Simulation summary

[DFT-PBEsol] MnFeAs [No. 129], +1.5% biaxial strain in the (001) plane, other dimensions held: net magnetic moment μ = 0.00 μB/atom
[PET-MAD-S 1.6 (machine-learned potential)] ordered Zr5Al0.5Ga0.5Sb3 [No. 162]: lowest optical-branch frequency at the BZ center (negative for an imaginary mode) = 69.18 1/cm